Computed values

Calculations on the (110) surface of Cs2SiH6 in Fm-3m (5.9 Å film) with N12 yield a valence band maximum below the vacuum level of 3.85 eV. With r²SCAN+rVV10, we obtain for Hf substituting for In in CuInTe2 in I-42d (1 in 8) (remark: doubtful: it includes the strain energy of another functional's geometry) a substitution energy of 0.53 eV. Calculations on Na substituting for Mg in Mg2VO4 in Fd-3m (1 in 8) with hybrid DFT (HSE06) yield a spin polarization around the Fermi energy of 100 % and a total spin magnetic moment of the cell of 3 μB. Calculations on Cu2MnGeTe4 in Fmm2, orthorhombic with DFT-PBEsol yield a cell volume per atom of 26.8 Å³ per atom. Calculations on FeGe5N6O3 in P1, triclinic (mid pair) with r²SCAN+rVV10 (remark: doubtful: it includes the strain energy of another functional's geometry) yield a pair interaction energy (negative = attractive) of -0.015 eV. With DFT (r2SCAN), we obtain for neutral V_Mg (next to 1 Ca, 5 Mg and 4 Rh) in CaMg8Rh4 in C2/m, monoclinic (26-atom cell, μi = μi(pure element)) a formation enthalpy of 0.86 eV. Calculations on the RbAuSe (1 0 0) surface in Cmcm, orthorhombic (6.8 Å slab) with DFT-PBEsol yield an electron affinity of 2.70 eV. With hybrid DFT (HSE06), we obtain for Nb_Hf in Hf4InSn in P4/mcc, tetragonal (1 out of 16) (remark: doubtful: it includes the strain energy of another functional's geometry) a substitution energy of 0.38 eV. With DFT (r2SCAN), we obtain for the TiCoGe2 (1 0 0) surface in P4/nmm, tetragonal (3.7 Å slab) a mean nearest-neighbor separation of 2.402 angstrom, a slab thickness d between the centres of the outermost atoms of 3.437 angstrom and a separation of the closest pair of atoms of 2.349 angstrom. Calculations on FeCoNi5Pt in Immm, orthorhombic with DFT-PBEsol yield a N(E) within ~0.4 eV of EF of 1.167 states/eV per atom, a spin polarization around the Fermi energy of -65.00 %, a VRH shear modulus G of 113.2 GPa, a modulus of elasticity (Hill average) of 292.6 GPa, a frequency of the highest optical mode at Γ in the computed cell of 299.7 cm-1 and a maximum atom-resolved spin moment of 2.896 μB. Calculations on neutral V_Zn (site 1 of 6) in Zn6SSe2Te3 in P3m1, trigonal (periodic cell with 36 atoms) with MS1 (remark: doubtful) yield a total spin magnetic moment of the cell of 0.268 μB and a maximum atom-resolved spin moment of 0.030 μB. Calculations on the (10-11) surface of Ca4Au2Ge in R-3m (12.9 Å film) with DFT-PBEsol yield a WF of 2.75 eV. With DFT (r2SCAN), we obtain for neutral O_i in SrIn5 in P6/mmm, hexagonal (periodic cell with 36 atoms) a maximum host-atom displacement Δr_max of 0.353 angstrom. Calculations on Pb_Cu in Cu2SnTe3 in Imm2, orthorhombic (1 out of 10) with vdW-DF2 (remark: doubtful: it includes the strain energy of another functional's geometry) yield a substitution energy of 0.46 eV. Calculations on a (100) film of LaRhPdSbAs (about 9 Å thick (on the ordered crystal's own axes)) with rMGGAC yield a N(E) within ~0.2 eV of EF of 0.548 states/eV per atom. Calculations on Sc2SbS in Pnma with PET-MAD-S 1.6 (machine-learned potential) yield a bulk elastic modulus of 78 GPa.